Computed values

compound; symmetry; system; experiment; method; remark; result
LiI; Fm-3m; (110) surface, 10.5 Å film; LiI (Fm-3m): electron affinity = 1.4 eV; sX-LDA; -; electron affinity (EA) 2.39 eV
CuSbSe(100) surface; No. 31; 5.7 Å film; -; vdW-DF-cx; -; electronic density of states near the Fermi level (within about 0.2 eV) 0.223 states/eV per atom
IrRhZnGa; No. 216; Pd_Ir, 12.5% Pd; -; DFT-r2SCAN; -; "unit-cell parameter a 6.000 angstrom; mean distance between the dopant and its 8 nearest neighbours 2.620 angstrom; atomic volume change ΔΩ/Ω0 0.168 %"
TiAlN; I-4m2; V substituting for Ti, 1 in 10; -; DFT-HSE06; doubtful: the cell isn't fully relaxed; electronic density of states near the Fermi level (within about 0.4 eV) 0.302 states/eV per atom
KTlCl2; Fm-3m; (110) surface, 5.3 Å film; -; WC; doubtful: it includes the strain energy of another functional's geometry; surface energy σ 0.22 J m⁻²
ordered WSe₀.₅Te₁.₅; No. 10; 2D form, 4 layers; -; DFT-r2SCAN; -; electron effective mass 0.49 m0
Ti2NiAs; P21/m; (010) surface, 7.1 Å film; -; SG4; -; work function 3.65 eV
VAu₅; No. 10; -; -; DFT-r2SCAN; -; "electronic density of states near the Fermi level (within about 0.4 eV) 0.453 states/eV per atom; spin polarization around the Fermi energy 19.87 %; Voigt–Reuss–Hill shear modulus 32.74 GPa; Young's modulus (Voigt–Reuss–Hill average) 91.37 GPa; largest atomic spin magnetic moment 2.553 Bohr magnetons; Hill-averaged Poisson ratio 0.395"
Sr₆Rh₂Ag(112̄0) surface; No. 162; 14.7 Å film; -; DFT-PBEsol; -; calculated energy band gap 0.00 eV
Cd₃O₂Cl₂(010) surface; No. 14; 10.1 Å film; -; DFT-PBEsol; -; ionization energy 6.21 eV
Hf2Sn2PtSe10; Cm; sheet, 1 layer; -; rev-vdW-DF2; -; electron affinity (EA) 5.04 eV
MoOICl₃; No. 1; -; -; PBEsol+DMFT; -; calculated energy band gap 0.38 eV
Y₂AgSn; No. 123; V_Sn×, 32-atom cell, from the pure elements; -; DFT-r2SCAN; -; defect formation energy 2.32 eV
Sr₂PdAl(112̄0) surface; No. 160; 17.4 Å film; -; DFT-r2SCAN; -; work function 2.89 eV
Mo3B2; P4/mbm; Mg substituting for Mo (6-fold site), 16.7% Mg; -; DFT-PBEsol; -; electronic density of states near the Fermi level (within about 0.4 eV) 0.347 states/eV per atom
HgBiAs; No. 156; V_Hg×, 27-atom cell, from the pure elements; -; DFT-PBEsol; -; defect formation energy 0.30 eV